Computed values

clean TiN(100) surface, reaction [C2H5O]* + MoF6 → F* + [C2H5O]MoF5 at a full inhibitor layer of ethanol (bound by EtOH → C2H5O* + ½ H2; 6.7 per nm²), in-plane cell area 1.78 nm², pressure of the gas 10 Pa by transition-state theory on optB88-vdW//r²SCAN+rVV10 (remark: not checked against measurements; each molecule is taken to wait as the bound ion; from a constrained structure, not a true saddle; other bonds change too; with estimated vibrations) => log10 of the reverse rate constant in s⁻¹ (400 °C) 4.7
SiF₂ on Ir(111) by RPBE//rev-vdW-DF2 (remark: the same calculation in rev-vdW-DF2 missed its lab check on binding energies) => harmonic free energy of adsorption at 10 Pa (200 °C) -1.33 eV, harmonic free energy of adsorption at 10 Pa (300 °C) -1.07 eV, harmonic free energy of adsorption at 10 Pa (400 °C) -0.82 eV
CuAl₂ (I4/mcm), P trapped at a vacancy of Cu, P with 2 Cu and 8 Al neighbors by DFT-r2SCAN (remark: rough, from a coarse k-mesh) => relaxation volume 4.0 Å³
transition state of the gas-phase ligand exchange NbH3Cp2 + SiH3N(CH3)2 → NbH2(N(CH3)2)Cp2 + SiH4, reaction path with 2S+1 = 1 by ωB97X-D3(BJ) => magnitude of the imaginary frequency 284 cm-1, Nb-Si distance (additional bond between the two reactants) 3.15 Å, Nb-Si Mayer bond order (additional bond between the two reactants) 0.17, total Hirshfeld charge on the first reactant's atoms 0.34 e
gas-phase electron–RuOBr collision process yielding the RuBr⁺ fragment ion, a neutral O atom and 2 free electrons by PBE0-D3(BJ)//ωB97X-D3(BJ) (remark: not checked against measurements; a ground state's spin is unsure) => thermochemical threshold energy at 0 K 12.59 eV
alpha-quartz SiO₂ (P3₂21), Si-site Ag, charge 0, spin 1/2, about C2 symmetry, nucleus: Si with 4 O at 1.61 to 1.65 Å, 1.65 Å from the atom with the most spin, mean of 2 alike by DFT-HSE06 (remark: HSE06, which gave the structure, may spread the hole too far) => net spin on the atom (in its Voronoi cell) 0.001 electrons, net s spin on the atom (in its PAW sphere) -0.002 electrons, net p spin on the atom (in its PAW sphere) -0.003 electrons, net d spin on the atom (in its PAW sphere) 0.003 electrons
amorphous InGaZnO4 of low density (4.75 g/cm³), O atom (bonded to 1 In, 1 Ga and 1 Zn; 2.87 Å from the defect) at an O vacancy holding one H (charge -1; as H on metal; the missing O was bonded to 2 In and 1 Ga; nearest metals Ga at 1.7 Å, In at 1.9 Å, Ga at 3.3 Å, Zn at 3.6 Å and In at 3.7 Å) by LAK on r²SCAN geometries (remark: such values missed their lab check; a learned potential made the glass; it may ionize in a larger cell; metals trap two of the electrons, and in HSE06 such forms are almost never as stable as charge +1) => quadrupole coupling C_Q of ¹⁷O 4.57 MHz
zinc-blende BN, pair made of B-site C and a B monovacancy, energetically preferred configuration in each charge state by DFT-HSE06 (remark: not checked against measurements) => transition level above the valence band top at a hydrostatic volume change of -1.5% (-1/-2) 2.991 eV, transition level above the valence band top at a hydrostatic volume change of +1.5% (-1/-2) 2.915 eV, transition level above the valence band top at -2% biaxial strain in the (001) plane in the most favourable orientation (-1/-2) 2.982 eV, transition level above the valence band top at +2% biaxial strain in the (001) plane in the most favourable orientation (-1/-2) 2.735 eV, transition level above the valence band top at -1% strain under uniaxial stress along [110] in the most favourable orientation (-1/-2) 2.967 eV, transition level above the valence band top at +1% strain under uniaxial stress along [110] in the most favourable orientation (-1/-2) 2.891 eV
bare SnO₂ rutile (110) surface, surface O atom (bonded to 2 Sn, and to Mo of the adsorbate; level with the adsorbate-free surface's top heavy atom) beside the adsorbed product of the step MoO2Cl2 → MoO2Cl* + Cl*, θ = 0.78 nm⁻² by r²SCAN+rVV10 (remark: the product may have lower forms) => shortest bond length O-Sn 2.08 Å, longest bond length O-Sn 2.26 Å, bond length O-Mo (to the adsorbate) 2.08 Å
otherwise H-passivated Si(001)-2×1 surface, reaction F* + H* → HF(g) (recombinative desorption) at the two atoms of one dimer (Ge-F and Ge-H), surface supercell of 2.36 nm² by r²SCAN+rVV10 => F-H distance at the transition state (a bond that the reaction forms) 1.21 Å, Ge-H distance at the transition state (a bond that the reaction breaks) 1.85 Å, Ge-F distance at the transition state (a bond that the reaction breaks) 2.03 Å, lower bound on the transition state's imaginary frequency 1034 cm-1
Ga-Zn-O in the amorphous phase (Ga:Zn at. ratio 1:5), O atom (bonded to 4 Zn; 3.51 Å from the defect) at an O vacancy holding two H (charge 0; as two H on metals; the missing O was bonded to 4 Zn; nearest metals Zn at 1.7 Å, Zn at 1.8 Å, Zn at 2.8 Å, Zn at 2.9 Å and Zn at 3.7 Å) by HSE06 on r²SCAN geometries (remark: such values missed their lab check; a learned potential made the glass; the sign means little, as η is near 1) => quadrupole coupling C_Q of ¹⁷O -2.03 MHz
gas-phase reaction TiBr(OMe)3 → Ti(OMe)3 + Br by a collision-limit estimate on r²SCAN-D4//PBE0-D3(BJ) (remark: not checked against measurements) => log10 of an upper bound on the high-pressure rate constant in s⁻¹ (200 °C) -23.1, log10 of an upper bound on the high-pressure rate constant in s⁻¹ (300 °C) -15.8, log10 of an upper bound on the high-pressure rate constant in s⁻¹ (400 °C) -10.7